Simulation summary

compound & space group & case & functional & surface energy [J/m²] \\
\hline
CsCdTlCl6 & P312 & (11-20) surface, 10.2 Å film & r²SCAN+D3(BJ)-ATM & 0.2 \\
In$_{4}$PdIrBa$_{2}$ & Amm2, No. 38 & (010) face, 9.0 Å film & PBEsol & 0.9 \\